We ran transition-state theory on HSE06-D3(BJ)//r2SCAN+rVV10 on the reaction SiHCl3(g) → SiCl3* + H* (dissociative adsorption) at the two atoms of one dimer (bare Ge and bare Ge) on otherwise Cl-passivated Ge(001)-2×1 surface (surface cell area 2.56 nm²) (remark: r2SCAN+rVV10 missed its lab check on barriers) and found that its log10 of the rate of crossing the barrier in s⁻¹ (from the gas at 1 Torr, per free site, 300 °C) is -1.5, its log10 of the rate of crossing the barrier in s⁻¹ (from the gas at 1 Torr, per free site, 400 °C) is -1.1, its log10 of the rate of crossing the barrier in s⁻¹ (from the gas at 1 Torr, per free site, 500 °C) is -0.8, its log10 of the rate constant of crossing the barrier in s⁻¹ (from the adsorbed state, 300 °C) is 3.2, its log10 of the rate constant of crossing the barrier in s⁻¹ (from the adsorbed state, 400 °C) is 4.6 and its log10 of the rate constant of crossing the barrier in s⁻¹ (from the adsorbed state, 500 °C) is 5.5. We ran transition-state theory on HSE06-D3(BJ)//r2SCAN+rVV10 with a ωB97M-V cluster correction on the etch step (*O)3Si(OH) + H2O(g) → (*O)2Si(OH)2 + *OH (H2O breaking the Si-O back bond, with a neighbouring group of the surface as the proton's relay) on α-cristobalite SiO2(101) with 4.9 NH2 per nm² (1.63 nm² supercell) (remark: r2SCAN+rVV10 missed its lab check on barriers; a higher saddle may lie on the way; the surface is metastable, as it has a lower form) and found that its log10 of the rate of crossing the barrier in s⁻¹ (from the gas at 1 Torr, per free site, 25 °C) is -20.5, its log10 of the rate of crossing the barrier in s⁻¹ (from the gas at 1 Torr, per free site, 250 °C) is -10.9, its log10 of the rate of crossing the barrier in s⁻¹ (from the gas at 1 Torr, per free site, 600 °C) is -5.7, its log10 of the rate constant of crossing the barrier in s⁻¹ (from the adsorbed state, 25 °C) is -17.1, its log10 of the rate constant of crossing the barrier in s⁻¹ (from the adsorbed state, 250 °C) is -4.3 and its log10 of the rate constant of crossing the barrier in s⁻¹ (from the adsorbed state, 600 °C) is 2.5.